Simulation summary

Calculations on Ti10PbSi (C2/m) with BLYP yield an electronic DOS in a window of about ±0.4 eV centered on the Fermi energy of 1.303 states/eV per atom. Calculations on orthorhombic VSe (Pnma) with DFT (PBEsol) yield an electronic DOS in a window of about ±0.4 eV centered on the Fermi energy of 0.889 states/eV per atom.